Computed values

Ga1 Hf1 In1 S5 [P-3m1] / r2SCAN+rVV10 / formation energy: -1.15 eV/atom
Ir4ZnAl3 [Im-3m] / PBEsol / formation energy: -0.77 eV/atom
C2 Co1 La1 [Amm2] / r2SCAN / formation energy: -0.28 eV/atom
Ga1 Li1 S1 Te1 [Cc] / r2SCAN / formation energy: -0.94 eV/atom
F2 Hg1 Tl1 [C2/m] / rev-vdW-DF2 / formation energy: -1.47 eV/atom
Po1 Sb2 Se2 [R-3m] / r2SCAN+D4 / formation energy: -0.12 eV/atom
Ag1 Cs1 H2 [P4/mmm] / r2SCAN+rVV10 / formation energy: -0.10 eV/atom
TaReP [Pnma] / PBEsol / formation energy: -0.56 eV/atom
Mg4 N1 O4 Sc1 [Pmmn] / r2SCAN / formation energy: -2.77 eV/atom
As1 O8 P1 Sb2 [P-1] / r2SCAN / formation energy: -1.70 eV/atom
cubic perovskite AgMgF3 [Pm-3m] / r2SCAN / formation energy: -2.76 eV/atom
antifluorite Rb2O / rev-vdW-DF2 / formation energy: -1.07 eV/atom; vs expt.: formation enthalpy = -82.9 kcal/mol (298 K)
Ba1 In1 La1 Te3 [C2/m] / HSE06 / formation energy: -1.50 eV/atom
Lu1 O8 S2 Tl1 [P-3] / r2SCAN+rVV10 / formation energy: -2.07 eV/atom
Rh1 S1 Sb1 [P213] / r2SCAN / formation energy: -0.68 eV/atom
Ca1 Ir2 Si2 [I4/mmm] / r2SCAN / formation energy: -1.03 eV/atom
Al2 S4 Sn1 [I422] / r2SCAN / formation energy: -0.99 eV/atom
Na2 O6 Ti1 W1 [R3] / PBE / formation energy: -2.40 eV/atom
chalcopyrite ZnSnAs2 / r2SCAN / formation energy: -0.26 eV/atom; vs expt.: formation enthalpy = -58.6 kJ/mol
Na1 Pb6 S7 [R-3] / r2SCAN / formation energy: -0.71 eV/atom
LiScPt2 [Fm-3m] / r2SCAN / formation energy: -1.02 eV/atom
Sb5 Sn4 Y1 [R-3m] / r2SCAN / formation energy: -0.19 eV/atom
Na2 Pd1 Sb1 [F-43m] / r2SCAN / formation energy: -0.40 eV/atom
Cr2 Ni2 S5 [C2/m] / r2SCAN / formation energy: -0.74 eV/atom
KPt7(CN)15 [C2] / r2SCAN / formation energy: 0.14 eV/atom
Ge1 Mg2 Ni1 O5 [Cm] / r2SCAN / formation energy: -2.11 eV/atom
Ca3 Ge4 Rh4 [I-43m] / r2SCAN / formation energy: -0.83 eV/atom
CaCu2SnP2 [P-3m1] / r2SCAN / formation energy: -0.45 eV/atom
F3 Li8 O1 [R-3m] / PBE / formation energy: -1.85 eV/atom
Pt2ZnGa2Si [P-4m2] / PBEsol / formation energy: -0.52 eV/atom
Tl3MoO4(HSeO3)·2H2O [P1] / r2SCAN+rVV10 / formation energy: -1.22 eV/atom
Cu3VSe4 [Pmn21] / r2SCAN / formation energy: -0.49 eV/atom